DFT results

At the PBEsol level, BaRhSO6 (P312) (+0.75% shear strain between [0001] and [11-20]) shows a magnetization M of 0.11 μB per atom. At the PBEsol level, CrFe$_2$Ru (I4/mmm) (remark: doubtful) shows a cell volume per atom of 11.3 Å^3/atom. According to AM05, Zn2Pd3Pt3 (Pmmm) has a density of states within about 0.2 eV of the Fermi energy of 1.054 states/eV per atom. At the TM level, In2ZrI6 (P-31m) (at 3 GPa) shows a computed smallest valence-to-conduction band gap at the same k-point of 0.407 eV.